NiBiSb [Pmn21]
functional: r2SCAN
free-carrier plasma energy without interband screening: 5.17 eV
minimum unscreened plasma energy over polarizations: 4.61 eV
ħω of the lowest plasmon: 16.47 eV
Q_LSP (−ε′/ε″) at 633 nm: 0.19
solar absorptance αs (opaque): 35 %
fraction of daylight transmitted by a 10-nm-thick film: 14 %

MoGeSi [P4/nmm]
functional: r2SCAN
free-carrier plasma energy without interband screening: 2.53 eV
minimum unscreened plasma energy over polarizations: 2.33 eV
ħω of the lowest plasmon: 20.86 eV
solar absorptance αs (opaque): 55 %
fraction of daylight transmitted by a 10-nm-thick film: 22 %
spectral width of the hyperbolic regime: 0.00 eV

TiMo2Cr [F-43m]
functional: r2SCAN
free-carrier plasma energy without interband screening: 5.36 eV
ħω of the lowest plasmon: 10.73 eV
solar absorptance αs (opaque): 36 %
fraction of daylight transmitted by a 10-nm-thick film: 14 %
average interband dielectric loss factor ε″ over the 800–2500 nm band: 48

FeRh2Pd [R-3m]
functional: r2SCAN
free-carrier plasma energy without interband screening: 6.32 eV
minimum unscreened plasma energy over polarizations: 4.58 eV
ħω of the lowest plasmon: 8.55 eV
Q_LSP (−ε′/ε″) at 633 nm: 0.72
solar absorptance αs (opaque): 25 %
fraction of daylight transmitted by a 10-nm-thick film: 16 %

CeRhGe [Pnma]
functional: r2SCAN
free-carrier plasma energy without interband screening: 0.97 eV
minimum unscreened plasma energy over polarizations: 0.84 eV
ħω of the lowest plasmon: 14.63 eV
solar absorptance αs (opaque): 47 %
fraction of daylight transmitted by a 10-nm-thick film: 24 %
spectral width of the hyperbolic regime: 0.00 eV

Y6BiP3Se2 [C2/m]
functional: r2SCAN
free-carrier plasma energy without interband screening: 3.76 eV
minimum unscreened plasma energy over polarizations: 3.28 eV
ħω of the lowest plasmon: 16.24 eV
solar absorptance αs (opaque): 64 %
fraction of daylight transmitted by a 10-nm-thick film: 55 %
spectral width of the hyperbolic regime: 0.07 eV

Rb3LiTl2F9 [P-3m1]
functional: r2SCAN
free-carrier plasma energy without interband screening: 1.83 eV
minimum unscreened plasma energy over polarizations: 0.60 eV
ħω of the lowest plasmon: 1.44 eV
interband threshold energy Eib: 4.72 eV
extent of the optically clear region above the plasmon energy: 3.28 eV
solar absorptance αs (opaque): 79 %

Sc2Rh3Si5 [Ibam]
functional: r2SCAN
free-carrier plasma energy without interband screening: 2.73 eV
minimum unscreened plasma energy over polarizations: 2.39 eV
ħω of the lowest plasmon: 19.11 eV
solar absorptance αs (opaque): 48 %
fraction of daylight transmitted by a 10-nm-thick film: 30 %
spectral width of the hyperbolic regime: 0.00 eV

CaGeSi [R-3m]
functional: r2SCAN
free-carrier plasma energy without interband screening: 2.69 eV
minimum unscreened plasma energy over polarizations: 2.09 eV
ħω of the lowest plasmon: 0.68 eV
interband threshold energy Eib: 0.89 eV
extent of the optically clear region above the plasmon energy: 0.20 eV
solar absorptance αs (opaque): 59 %

BaRhIn [P21/c]
functional: r2SCAN
free-carrier plasma energy without interband screening: 2.33 eV
minimum unscreened plasma energy over polarizations: 1.82 eV
ħω of the lowest plasmon: 9.56 eV
solar absorptance αs (opaque): 47 %
fraction of daylight transmitted by a 10-nm-thick film: 33 %
spectral width of the hyperbolic regime: 0.00 eV

LaMg9Rh3 [C2/m]
functional: r2SCAN
free-carrier plasma energy without interband screening: 3.23 eV
minimum unscreened plasma energy over polarizations: 2.69 eV
ħω of the lowest plasmon: 11.49 eV
Q_LSP (−ε′/ε″) at 633 nm: 0.52
solar absorptance αs (opaque): 33 %
fraction of daylight transmitted by a 10-nm-thick film: 29 %

RhZnSn4 [I4/mcm]
functional: r2SCAN
free-carrier plasma energy without interband screening: 4.45 eV
minimum unscreened plasma energy over polarizations: 3.54 eV
ħω of the lowest plasmon: 13.62 eV
Q_LSP (−ε′/ε″) at 633 nm: 0.03
solar absorptance αs (opaque): 34 %
fraction of daylight transmitted by a 10-nm-thick film: 13 %

La2PdGe3 [Pmm2]
functional: r2SCAN
free-carrier plasma energy without interband screening: 2.89 eV
minimum unscreened plasma energy over polarizations: 2.34 eV
ħω of the lowest plasmon: 13.27 eV
solar absorptance αs (opaque): 48 %
fraction of daylight transmitted by a 10-nm-thick film: 25 %
spectral width of the hyperbolic regime: 0.00 eV

TiPd6Tl [P4/mmm]
functional: r2SCAN
free-carrier plasma energy without interband screening: 3.36 eV
minimum unscreened plasma energy over polarizations: 2.72 eV
solar absorptance αs (opaque): 37 %
fraction of daylight transmitted by a 10-nm-thick film: 11 %
spectral width of the hyperbolic regime: 0.00 eV
average interband dielectric loss factor ε″ over the 800–2500 nm band: 37

α′-Ag3In [Pm-3m]
functional: r2SCAN
free-carrier plasma energy without interband screening: 8.58 eV
Q_LSP (−ε′/ε″) at 633 nm: 2.5
solar absorptance αs (opaque): 16 %
fraction of daylight transmitted by a 10-nm-thick film: 37 %
average interband dielectric loss factor ε″ over the 800–2500 nm band: 19

CaCoAgGe [P4/nmm]
functional: r2SCAN
free-carrier plasma energy without interband screening: 4.20 eV
minimum unscreened plasma energy over polarizations: 3.44 eV
ħω of the lowest plasmon: 12.68 eV
Q_LSP (−ε′/ε″) at 633 nm: 0.43
solar absorptance αs (opaque): 44 %
fraction of daylight transmitted by a 10-nm-thick film: 42 %

BaZnP2 [I4/mmm]
functional: r2SCAN
free-carrier plasma energy without interband screening: 3.68 eV
minimum unscreened plasma energy over polarizations: 0.17 eV
ħω of the lowest plasmon: 1.95 eV
extent of the optically clear region above the plasmon energy: 0.00 eV
solar absorptance αs (opaque): 55 %
fraction of daylight transmitted by a 10-nm-thick film: 72 %

Mg3ZrRh4 [P4/mmm]
functional: r2SCAN
free-carrier plasma energy without interband screening: 5.10 eV
ħω of the lowest plasmon: 14.70 eV
Q_LSP (−ε′/ε″) at 633 nm: 0.08
solar absorptance αs (opaque): 40 %
fraction of daylight transmitted by a 10-nm-thick film: 24 %
spectral width of the hyperbolic regime: 0.00 eV

BaNi8As4 [I4/m]
functional: r2SCAN
free-carrier plasma energy without interband screening: 2.86 eV
ħω of the lowest plasmon: 15.52 eV
Q_LSP (−ε′/ε″) at 633 nm: 0.18
solar absorptance αs (opaque): 42 %
fraction of daylight transmitted by a 10-nm-thick film: 32 %
spectral width of the hyperbolic regime: 0.00 eV

Ti4TaRh5 [P4/mmm]
functional: r2SCAN
free-carrier plasma energy without interband screening: 4.14 eV
minimum unscreened plasma energy over polarizations: 3.21 eV
ħω of the lowest plasmon: 10.10 eV
solar absorptance αs (opaque): 40 %
fraction of daylight transmitted by a 10-nm-thick film: 21 %
spectral width of the hyperbolic regime: 0.00 eV

Pd12Zn3As [P4/mmm]
functional: r2SCAN
free-carrier plasma energy without interband screening: 3.87 eV
minimum unscreened plasma energy over polarizations: 3.15 eV
Q_LSP (−ε′/ε″) at 633 nm: 0.38
solar absorptance αs (opaque): 34 %
fraction of daylight transmitted by a 10-nm-thick film: 20 %
spectral width of the hyperbolic regime: 0.00 eV

Sr2Au4Ge3Sb [P-4m2]
functional: r2SCAN
free-carrier plasma energy without interband screening: 4.40 eV
minimum unscreened plasma energy over polarizations: 3.91 eV
ħω of the lowest plasmon: 12.41 eV
Q_LSP (−ε′/ε″) at 633 nm: 0.27
solar absorptance αs (opaque): 40 %
fraction of daylight transmitted by a 10-nm-thick film: 35 %

Ca4PdPt [P4/mmm]
functional: r2SCAN
free-carrier plasma energy without interband screening: 2.73 eV
minimum unscreened plasma energy over polarizations: 2.61 eV
ħω of the lowest plasmon: 4.67 eV
extent of the optically clear region above the plasmon energy: 0.00 eV
Q_LSP (−ε′/ε″) at 633 nm: 0.77
solar absorptance αs (opaque): 40 %

Ca2Zn2Sn [Immm]
functional: r2SCAN
free-carrier plasma energy without interband screening: 4.29 eV
minimum unscreened plasma energy over polarizations: 3.36 eV
ħω of the lowest plasmon: 11.60 eV
Q_LSP (−ε′/ε″) at 633 nm: 0.56
solar absorptance αs (opaque): 41 %
fraction of daylight transmitted by a 10-nm-thick film: 28 %